First-principles data

Calculations on Sn4AgAuNi2 [P2/m] with GGA-PBEsol yield a Debye temperature derived from elastic moduli of 249.5 K.

Calculations on Bi5Ga [C2/c] (at 6 GPa) with r2SCAN+D3(BJ) yield a 589 nm reflectivity of 78.42 %, an index of refraction at 589 nm of 2.449, an absorption index k at 589 nm of 5.787, an index of refraction at 193 nm of 0.394 and an absorption index k at 193 nm of 2.333.

With GGA-PBEsol, we obtain for BiSr2PO6 [Cmc2_1] (on the lattice of Ca2BiPO6) (remark: doubtful) a direction-averaged hole mass mh (harmonic mean) of 7.430 m0.

With rev-vdW-DF2, we obtain for ordered TaSe0.25S2.75 [Pm] (-2% biaxial strain in the (010) plane) a ΔE vs. the undeformed cell of 6.905 meV/atom and a mean in-plane stress σ∥ (positive = tensile) of -3.019 GPa.